1. AgHg2I in R3m: r²SCAN+rVV10 mean net atomic charge of Ag from Bader analysis 0.30 e, mean net atomic charge of Hg from Bader analysis 0.02 e, mean net atomic charge of I from Bader analysis -0.35 e
2. La6CoPd3 in P21/c: DFT (r2SCAN) mean net atomic charge of La from Bader analysis 1.14 e, mean net atomic charge of Co from Bader analysis -1.64 e, mean net atomic charge of Pd from Bader analysis -1.73 e